Simulation summary

Si diffusion in bulk Al
functional: DFT-r2SCAN
remark: this method missed its lab check
excess energy of Si on a substitutional site over the most favorable Si configuration there: 0.00 eV
substitutional silicon–aluminum vacancy pair energy relative to the most stable silicon state there: 0.66 eV

Si diffusion along the Rh(111)/N-terminated TiN(111) coincidence interface, 16:13 heterointerface supercell, azimuthal angle 13.9°, misfit strain of -0.4% and -0.4% accommodated in TiN
functional: DFT-PBEsol
remark: the same calculation in r2SCAN missed its lab check; an idealized interface
excess energy of Si on a substitutional site over the most favorable Si configuration there: 0.00 eV
substitutional silicon–rhodium vacancy pair energy relative to the most stable silicon state there: 0.64 eV

Si diffusion along the bcc W Σ5[001](210) STGB
functional: RPBE
remark: the same calculation in r2SCAN missed its lab check
excess energy of Si on a substitutional site over the most favorable Si configuration there: 0.00 eV
energy of the Si interstitial/interstitialcy relative to the lowest-energy Si configuration there: 2.01 eV